Simulation summary

| formula | system | method | remark | result |
|---|---|---|---|---|
| amorphous SiO2 with 4.1 OH per nm² | reaction O-H* + SiMe3(OEt) → O-SiMe2(OEt)* + CH4 (first ligand exchange), 1.45 nm² cell | r²SCAN+rVV10 | this method missed its lab check on barriers; a higher saddle may lie on the way; one patch of a glass that a learned potential made; the saddle covers only part of the step | activation barrier from the adsorbed state 1.73 eV; apparent activation energy (TS relative to the separated reactants) 0.67 eV; ΔE‡_rev (adsorbed products) 2.49 eV; maximum uphill energy along the full pathway through desorption, from any state to any later one 1.73 eV |
| β-Si₃N₄(0001) surface with 6.0 NH₂ and 6.0 NH groups per nm² | etch step (*N)Si(OH)3 + H2O(g) → *NH + Si(OH)4(g) (H2O breaking the last Si-N back bond; once the site has reacted with 2 H2O), periodic surface cell, 1.50 nm² in area | r²SCAN+rVV10 | this method missed its lab check on barriers | intrinsic activation energy (relative to the adsorbed reactant) 1.70 eV; energy of the transition state relative to the isolated reactants 1.11 eV; barrier for the reverse step, starting from the adsorbed products 2.43 eV |
| Si(100)-(2×1), with one OH and one H on each dimer, and every OH on the same side of the row | etch step (*Si)2(*SiH)Si(OH) + HF(g) + HF(g) → (*Si)(*SiH)SiF(OH) + *SiH + HF(g) (HF breaking the Si-Si back bond, with a second HF as the proton's relay), 1.18 nm² cell | rev-vdW-DF2//r²SCAN+rVV10 | r2SCAN+rVV10 missed its lab check on barriers | intrinsic activation energy (relative to the adsorbed reactant) 1.56 eV; energy of the transition state relative to the isolated reactants 0.15 eV; barrier for the reverse step, starting from the adsorbed products 1.26 eV |
| bare Cu(111) | reaction RuO4 → RuO3* + O*, 0.88 nm² cell | r²SCAN+rVV10 | this method missed its lab check on barriers; a higher saddle may lie on the way | Ea from the adsorbed state 0.81 eV; apparent barrier (transition state vs. separated reactants) -2.81 eV |
| a-HfO₂ with a surface OH coverage of 6.7 per nm² | reaction O-H* + Ru(chd)(CO)3 → O-Ru(CO)3(chd·H)* (Ru(chd)(CO)3 = tricarbonyl(1,3-cyclohexadiene)ruthenium), 1.19 nm² of surface per supercell | HSE06-D3(BJ)//r²SCAN+rVV10 | r2SCAN+rVV10 missed its lab check on barriers; a lower path may exist; one patch of a glass that a learned potential made | Ea from the adsorbed state 2.43 eV; apparent barrier (transition state vs. separated reactants) 1.17 eV |
| otherwise clean silicon(001)-2×1 with one carbon atom in the nearest like top site not bonded to the site | reaction SiH3* → SiH2* + H* (decomposition of an adsorbed fragment; the group's H moves to a surface Si atom that is three or more bonds from its site, and its Si atom bonds to a surface Si atom that is bonded to its site) at the two atoms of one dimer (Si-SiH3 and Si-H), slab model with a 2.36 nm² lateral cell | RPBE//r²SCAN+rVV10 | r2SCAN+rVV10 missed its lab check on barriers; a bare dimer is flat rather than buckled in some state; a lower path may exist; a spin crossing wasn't calculated; a structure isn't fully relaxed; its electronic state is in doubt | E_act 1.17 eV |
| otherwise clean Si₀.₅Ge₀.₅(001)-(2×1) strained to the Si lattice constant (−2.0%) | reaction SiH2Cl* → SiH2* + Cl* (decomposition of an adsorbed fragment; the group's Cl moves to a surface Si atom that is three or more bonds from its site, and its Si atom bonds to a surface Ge atom that is two bonds from its site) at the two atoms of one dimer (Si-SiH2Cl and Si-Cl), slab model with a 2.36 nm² lateral cell | rev-vdW-DF2//r²SCAN+rVV10 | r2SCAN+rVV10 missed its lab check on barriers; a state with two lone dangling bonds may have a lower, spin-polarized form; one random arrangement of the alloy; the reference surface relaxed to a lower form | E_act 0.84 eV; backward reaction barrier 0.63 eV |
| hydroxylated monoclinic ZrO2(-111), with 4.5 bridging OH per nm² | reaction O-H* + HfCp2Me2 → O-Hf(C5H5)2Me* + CH4 (HfCp2Me2 = bis(cyclopentadienyl)dimethylhafnium), 1.33 nm² cell | ωB97M-V//r²SCAN+rVV10 | r2SCAN+rVV10 missed its lab check on barriers; includes a rearrangement of the surface | Ea from the adsorbed state 0.55 eV |
| Cu₂O(100) slab with 5.6 bridge-bonded OH per nm² (native Cu oxide model) | reaction Hf(NO3)4 → Hf(NO3)3* + NO3*, 1.43 nm² of surface per supercell | optB88-vdW//r²SCAN+rVV10 | r2SCAN+rVV10 missed its lab check on barriers | Ea from the adsorbed state 1.34 eV; apparent barrier (transition state vs. separated reactants) -0.38 eV |
| a-Al₂O₃ with a surface OH coverage of 7.2 per nm² | reaction O-H* + CoCp(CO)2 → O-Co(CO)2* + CpH (CoCp(CO)2 = dicarbonyl(cyclopentadienyl)cobalt), 1.11 nm² of surface per supercell | optB88-vdW//r²SCAN+rVV10 | r2SCAN+rVV10 missed its lab check on barriers; includes a surface proton's move; one patch of a glass that a learned potential made; the slab has a lower form | Ea from the adsorbed state 1.31 eV |
| otherwise H-passivated Ge(110) surface | reaction SiH2CH3* → SiH* + CH4(g) (elimination from an adsorbed fragment; the group's CH3 leaves with one of its own H atoms) at two bonded surface atoms (Ge-SiH2CH3 and Ge-H), slab model with a 1.36 nm² lateral cell | r²SCAN+rVV10 | not checked against measurements | Ea (relative to the path's starting point) 2.76 eV; ΔE‡_rev (adsorbed products) 1.07 eV |
| bare TiN(100) | reaction Hf(NMe2)4 → C8H23HfN4* + H* (by C-H scission, on the surface's metal atoms; Hf(NMe2)4 = tetrakis(dimethylamido)hafnium) at a full inhibitor layer of butanethiol (bound by BuSH → C4H9S* + ½ H2; 5.6 per nm²), less one molecule per cell,, 1.78 nm² cell | optB88-vdW//r²SCAN+rVV10 | not checked against measurements; from a constrained structure, not a true saddle; its electronic state is in doubt; the reference layer relaxed to a lower form | Ea from the adsorbed state 3.46 eV |
| otherwise adsorbate-free GaN(10-10) surface | reaction Ga(CH3)2* + H* → GaCH3* + CH4(g) (elimination from an adsorbed fragment; the group's CH3 leaves with the other site's H) at two bonded surface atoms (Ga-H and N-Ga(CH3)2), slab model with a 1.32 nm² lateral cell | RPBE//r²SCAN+rVV10 | not checked against measurements | E_act 2.06 eV; ΔE‡_rev (adsorbed products) 1.74 eV |
| clean silicon (001) 2×1 surface with one antimony atom just beneath the site | reaction GeH4(g) → GeH3* + H* (dissociative adsorption) at the two atoms of one dimer (bare Si and bare Si), slab model with a 2.36 nm² lateral cell | HSE06-D3(BJ)//r²SCAN+rVV10 | r2SCAN+rVV10 missed its lab check on barriers; a barrierless path may exist; its electronic state is in doubt | activation barrier from the adsorbed state 0.41 eV; apparent activation energy (TS relative to the separated reactants) -0.18 eV; backward reaction barrier 2.14 eV |